Hf0.5Zr0.5O2:Gd (6.25 cat%) in the monoclinic P21/c phase with compensating V_O on 1.56% of sites, polar-phase (001) in-plane lattice, ε_∥ = +2%, this phase in its lowest-energy epitaxial orientation, single quasirandom Hf15Zr15Gd2O63 supercell by r2SCAN+rVV10 => average QTAIM atomic charge of O -1.35 e